Calculated properties

Al2WO6 (space group Pbcn), element: W; PBEsol+U+V (U and V by linear response); DFT+U+V bandgap Eg (PBEsol functional): 3.17 eV
La4V3SiO16 (space group C2), element: V; PBEsol+U+V (U and V by linear response); DFT+U+V bandgap Eg (PBEsol functional): 0.00 eV
Sr3Ca3CuNi4O15 (space group P1), element: Ni; PBEsol+U+V (U and V by linear response); DFT+U+V bandgap Eg (PBEsol functional): 1.36 eV